Simulation summary

With DFT (r2SCAN), we obtain for a Ga atom (bonded to 4 O; 3.01 Å from the defect) at an O vacancy holding two H (charge +2; as one H on metal and a hydroxyl; the missing O was bonded to 3 In and 1 Zn; nearest metals Zn at 1.7 Å, In at 2.2 Å, In at 2.3 Å, In at 2.5 Å and Zn at 3.0 Å) in non-crystalline InGaZnO4 (remark: not checked against measurements; a learned potential made the glass; without the cell's charged background, about 0.2 eV higher per unit of positive charge; with the core hole its sign may differ) a Ga 1s XPS binding energy shift (initial-state approximation) referenced to the mean of all Ga sites in the defect-free film of -0.15 eV and a change in the atom's initial-state Ga 1s binding energy on introducing the defect of -0.04 eV.